First-principles data

compound	symmetry	case	method	remark	result
magnesium cadmium arsenide MgCd2As2	P4_2/nmc, tetragonal	-	r2SCAN+rVV10	the crystal is unstable	exothermicity of the O2 uptake reaction 10.01 eV per molecule
ordered Sc2RuCd0.5Zn0.5	P4/mmm, tetragonal	-	r2SCAN+rVV10	-	net magnetic moment μ 0.00 μ_B/atom
SrMo2O6	Pmma	-	DFT-r2SCAN	-	E_f -2.32 eV atom⁻¹
dibarium ferrite	Cmcm, orthorhombic	-	DFT-HSE06	-	calculated minimum direct energy gap 4.45 eV
RuWO6	P2/m	-	r2SCAN+rVV10	-	maximum atomic magnetic moment μ_max 0.43 μB; saturation magnetisation μ_0M_s 0.00 T; magnitude of the spin polarization at the Fermi level 0.00 %; energy by which FM order is favored over the best competing order -17 meV per magnetic atom
gallium tin oxide Ga2Sn2O5	P2_1/c, monoclinic	-	DFT-r2SCAN	-	theoretical density 6.15 g/cm³; energy relative to competing phases 43 meV per atom; cohesive energy per atom 4.67 eV atom⁻¹
AlMo(BO3)2	Pnn2, orthorhombic	-	r2SCAN+U	-	E_f -2.62 eV atom⁻¹
gold tin oxide Au2SnO4	P1, triclinic	-	r2SCAN+rVV10	-	net magnetic moment μ 0.00 μ_B/atom
Na4CdOF4	P4/mmm, tetragonal	temperature: 300	PET-OMAD, anharmonic (SCPH), on a structure that the potential relaxed and DFT didn't	-	degree of anharmonicity σ at 300 K from SCPH with a machine-learning interatomic potential, neglecting zero-point vibrations 0.32
Zn2Sb2S5	Pba2, orthorhombic	-	r2SCAN+rVV10	-	theoretical density 4.09 g/cm³; energy relative to competing phases 93 meV per atom; cohesive energy per atom 3.22 eV atom⁻¹
NaMgScTeO6	P2_1, monoclinic	-	DFT-r2SCAN	-	theoretical density 4.81 g/cm³; energy relative to competing phases 14 meV per atom; cohesive energy per atom 4.98 eV atom⁻¹
intermetallic LiPtSn	P6_3/mmc, hexagonal	-	DFT-r2SCAN	-	net magnetic moment μ 0.00 μ_B/atom
intermetallic Sr3ZnSn3	Imm2, orthorhombic	-	DFT-r2SCAN	-	net magnetic moment μ 0.00 μ_B/atom
nickel palladium oxide NiPd2O5	P-3, trigonal	-	r2SCAN+U+rVV10	-	E_f -0.70 eV atom⁻¹
intermetallic Pa2IrAl3	P6_3/mmc, hexagonal	-	DFT-r2SCAN	-	E_f -0.64 eV atom⁻¹
Nb2SeO6	P21	-	r2SCAN+rVV10	-	calculated E_gap 1.21 eV